DFT results

## Li3AuS2 (space group Ibam), gap: HSE06, wavelength: 589, thickness: 500
an independent-particle absorption spectrum (r²SCAN+rVV10, shifted to HSE06's gap) results
calculated height of the onset of absorption above the band gap: 0.59 eV
spread of the onset of absorption between polarisations: 0.49 eV

## N2OS3 (space group Cc)
r²SCAN+D4 results
calculated band gap: 2.35 eV

## CaPt4Si4 (space group I422)
r²SCAN results
net magnetic moment: 0.00 μB per atom

## Hg2O7W2 (space group P-1)
r²SCAN results
calculated Kane energy of the transition across the least direct gap: 1.77 eV

## AgCl6MgTl (space group P312)
optB86b-vdW results
formation energy: -1.19 eV per atom

## cubic barium stannate (space group Pm-3m)
r²SCAN results
electronic permittivity: 4.35
lowest optical vibration at Γ: 132 cm⁻¹
highest vibration at Γ, with the longitudinal shift: 710 cm⁻¹
mean frequency of the polar vibrations: 183 cm⁻¹
lab value: electronic permittivity = 3.39 (cubic perovskite, single crystal)

## GaGeTe2Zr2 (space group P-4m2)
r²SCAN results
density: 7.36 g/cm³
energy above competing phases: 26 meV/atom
cohesive energy: 4.62 eV/atom
states at Fermi level: 0.20 per eV per atom

## I2O2TaTl (space group P4/mmm)
r²SCAN+rVV10 results
volume: 25.2 Å³ per atom